Calculated properties

When ZrMoTeO8 (space group P3m1) is calculated with HSE06 (remark: doubtful: it includes the strain energy of another functional's geometry), the mixing enthalpy with respect to P-3m1 ZrMo2O8 and P-3m1 ZrTe2O8 is -0.189 meV per atom.